Computed values

[r2SCAN+rVV10] SnGe7Te8 (R3m), (11-20) surface: γ_surf = 0.46 J/m²
[r2SCAN, for one domain at 0 K] LiCaMgAlS4 (Pc): magnitude of the longitudinal piezoelectric coefficient d_33 along c = 46.9 pC/N
[AMSET without the carriers' screening of phonons (r2SCAN's bands fitted to HSE06's, with spin-orbit coupling)] CaLa2CeN4 (C2/m), temperature: 600, bands: hse06, carriers: electrons, doping: 19: AMSET-predicted Seebeck coefficient α at 600 K for 10¹⁹ cm⁻³ electron doping = -385 μV/K, peak n-type thermoelectric power factor S²σ at 600 K from AMSET = 17.7 μW/(cm K²), AMSET power factor at 600 K and optimal electron doping along the most favourable axis = 25.4 μW/(cm K²), thermoelectric power factor (PF) anisotropy ratio, best/worst axis, with electron doping optimised for the best axis (AMSET, T = 600 K) = 2.4, maximum n-type thermoelectric figure of merit at 600 K for an assumed κ_L = 0.57
[Boltzmann equation in PET-MAD, on a structure that the potential relaxed and DFT didn't] Ba2MgTe3 (Pnma), temperature: 300: MLIP-BTE fraction of phonon thermal conductivity arising from intermode tunneling at 300 K = 12.08 %, four-phonon scattering rate normalized to the total rate for heat-carrying phonons at 300 K (BTE with MLP force constants) = 10.7 %, MFP below which phonons contribute 50% of κ_lat at 300 K (ML potential, BTE) = 15.2 nm, lattice thermal conductivity κ_a at 300 K (Boltzmann transport, ML potential) = 1.02 W/m-K, lattice thermal conductivity along the b axis at 300 K from the Boltzmann transport equation with a machine-learning potential = 1.48 W/m-K, lattice thermal conductivity along the c axis at 300 K (BTE, MLIP) = 0.78 W/m-K
[HSE06] MgNb4Se8 (F-43m): calculated lowest direct bandgap = 0.74 eV
[r2SCAN+U] Na5Mn2AlF12 (P21/c): shear modulus μ = 29 GPa, Young modulus = 74 GPa
[Boltzmann equation in r2SCAN+rVV10, with Al's mass set to 69.7] InAlP2 (P-4m2), temperature: 300, mass of: Al, mass: 69.7: share of κ_lat due to interband phonon tunnelling at 300 K (r2SCAN, Boltzmann equation, mass substitution on one element) = 0.15 %, 4-phonon to total scattering rate ratio τ_4ph⁻¹/τ_tot⁻¹ for heat-carrying modes with one element's mass rescaled (phonon BTE, r2SCAN, 300 K) = 24.3 %, Λ_50 at 300 K (phonon BTE, r2SCAN, mass of one element changed) = 449.3 nm, a-axis lattice thermal conductivity κ_lat at 300 K with mass substitution on one element (r2SCAN, phonon BTE) = 63.03 W/m-K, b-direction κ_ph at 300 K from the Peierls–Boltzmann equation at the r²SCAN level, with one element assigned a different atomic mass = 63.03 W/m-K, c-axis lattice thermal conductivity at 300 K from the Boltzmann transport equation in r2SCAN with the atomic mass of one element altered = 49.26 W/m-K
[r2SCAN+rVV10] HoMg2S3 (P-3m1), (10-11) surface: γ_surf = 0.87 J/m²
[r2SCAN] Y2ZrB6 (P6/mmm), (10-13) surface: work function = 3.40 eV
[r2SCAN] Hf5Ge3N (P6_3/mcm), (11-22) surface: work function = 3.79 eV
[HSE06] Rb3Er2Cl9 (P-3m1) (remark: 4f levels left out): calculated band gap = 5.97 eV
[r2SCAN] β-Nb2C (P-31m): mass per unit volume = 7.80 g/cm^3, energy relative to competing phases = 21 meV atom⁻¹, E_coh per atom = 7.40 eV per atom, N(E_F) = 0.37 per eV per atom [experiment: Nb2C (hexagonal): density 7.8 g/cm³ (298 K); Nb2C (hexagonal, P63/mmc): cohesive energy 8.1 eV per atom (atomization energy from thermochemical data at 298 K)]
[r2SCAN] MgTe2 (Pnnm), temperature: 300: lattice thermal conductivity along [001] at 300 K obtained by solving the BTE with r2SCAN force constants = 4.93 W/m-K
[r2SCAN+U] FeNbO4 (C2/m), (010) surface: γ_surf = 0.86 J/m²
[HSE06+D3] 1T-VCl2 (P-3m1): ΔH_f = -1.86 eV per atom [experiment: formation enthalpy -452 kJ/mol (298 K)]
[Slack's formula on r2SCAN+U's elastic constants] CuBe2CoO4 (R-3m): lattice thermal conductivity at 300 K from the Slack model = 18.8 W/m-K